DFT results

- MnNiPtZn (I-4m2): r2SCAN meta-GGA stiffness coefficient c11 227 GPa, stiffness coefficient c12 134 GPa, stiffness coefficient c13 151 GPa, stiffness coefficient c33 230 GPa, stiffness coefficient c44 102 GPa, stiffness coefficient c66 95.6 GPa
- Cs3Ta2S11 (P21/c): r2SCAN+rVV10 electron effective mass m_e* at 2° from a 4.0 m₀, conduction-band effective mass along b 7.3 m₀, effective electron mass at 2° to the ab-plane normal 49 m₀
- CaLa4Te5 (I4/mmm): r2SCAN+rVV10 interband part of Im ε(ω) at a photon energy of 0.5 eV 29, interband part of Im ε(ω) at a photon energy of 0.75 eV 8.6, interband part of Im ε(ω) at a photon energy of 1 eV 4.1, interband part of Im ε(ω) at a photon energy of 1.25 eV 2.3, interband part of Im ε(ω) at a photon energy of 1.5 eV 2.5, interband part of Im ε(ω) at a photon energy of 2 eV 3.2
- AgPtO2 (P2/m): r2SCAN meta-GGA computed direct band gap deformation potential ∂E_g,dir/∂ln V -1.90 eV, hydrostatic bulk modulus 139 GPa
- LiInCl4 (C2/m): r2SCAN+rVV10 conduction-band effective mass along b 0.42 m₀, electron effective mass at 20° from the c axis 0.51 m₀, electron effective mass at 20° from the normal to the bc plane 0.75 m₀
- NbFe3B2 (Cmmm): r2SCAN meta-GGA interband part of Im ε(ω) at a photon energy of 3 eV 15, interband part of Im ε(ω) at a photon energy of 5 eV 11
- Y4Mg3Zn (P4/mmm): r2SCAN meta-GGA real part ε_1 of the complex permittivity for 633 nm light -2.5, optical dielectric constant (imaginary part, 633 nm) 17
- UO2(H2PO2)2·H2O (P21/c): r2SCAN+rVV10 average Bader volume of U 14.3 Å^3, average Bader volume of H 7.0 Å^3, average Bader volume of P 4.9 Å^3, average Bader volume of O 16.8 Å^3
- TlBaSCl (R3m): r2SCAN+rVV10 average electron effective mass 0.43 m₀
- Ba3Au4Sb2 (C2/m): r2SCAN+rVV10 ⟨ε_2^inter⟩ (800–2500 nm) 9.1
- SrAu3Sc4O12 (Im-3): r2SCAN meta-GGA interband part of Im ε(ω) at a photon energy of 0.5 eV 2.7, interband part of Im ε(ω) at a photon energy of 0.75 eV 2.0, interband part of Im ε(ω) at a photon energy of 1 eV 0.80, interband part of Im ε(ω) at a photon energy of 1.25 eV 0.53, interband part of Im ε(ω) at a photon energy of 1.5 eV 2.2, interband part of Im ε(ω) at a photon energy of 2 eV 0.52
- BaCaRu2Si2 (P4mm): r2SCAN meta-GGA Fermi-level DOS projected onto Ba 5d orbitals (per eV per Ba atom) 0.71, Fermi-level DOS projected onto Ca 3d orbitals (per eV per Ca atom) 0.24, Fermi-level DOS projected onto Ru 4d orbitals (per eV per Ru atom) 0.49, Fermi-level DOS projected onto Si 3p orbitals (per eV per Si atom) 0.29